Calculated properties

formula; space group; case; theory; quadrupole coupling eQVzz/h of ²⁵Mg [MHz]; net spin on the atom (in its Voronoi cell) [electrons]
MgO; Fm-3m; Li on Mg's site next to N on O's site, charge +3, spin 1/2, about Cs symmetry, nucleus: Mg with 6 O at 2.03 to 2.42 Å, 3.23 Å from the atom with the most spin, mean of 2 alike; DD-PBE0 on HSE06 geometries; 8.14; 0.001